With DFT (PBEsol), we obtain for GaAl4As3Bi2 (R3m) (remark: doubtful) a c-axis κ_lat at 300 K of 5.628 W/m·K.
With r2SCAN meta-GGA, we obtain for 2H-YCuO2 (P63/mmc) (remark: doubtful) a c-axis κ_lat at 300 K of 25.91 W/m·K.
Calculations on Mg2CdZnSe4 (I-42m) with DFT (PBEsol) (remark: doubtful) yield a c-axis κ_lat at 300 K of 5.671 W/m·K.
Calculations on CuInSe2 (P3m1) with r2SCAN meta-GGA (remark: doubtful: two programs disagree under PBEsol) yield a c-axis κ_lat at 300 K of 2.071 W/m·K. In experiments on CuInSe2 (chalcopyrite, I-42d), the thermal conductivity is 3.7 W/(m K) (300 K).
Calculations on Ga2AlAs3 (I-4m2) (pressure: 1 GPa) with r2SCAN meta-GGA (remark: doubtful: two programs disagree under PBEsol) yield a c-axis κ_lat at 300 K of 31.09 W/m·K.
Calculations on In4PAs2Sb (R3m) with r2SCAN meta-GGA (remark: doubtful) yield a c-axis κ_lat at 300 K of 10.35 W/m·K.
Calculations on MgZn3Te4 (P3m1) with DFT (PBEsol) (remark: doubtful) yield a c-axis κ_lat at 300 K of 7.682 W/m·K.
Calculations on CSi5 (I-4m2) with r2SCAN meta-GGA (remark: doubtful: two programs disagree under PBEsol; metallic, and in good metals electrons carry most of the heat; the lattice part leaves out scattering by electrons, so may be too high) yield a c-axis κ_lat at 300 K of 37.61 W/m·K.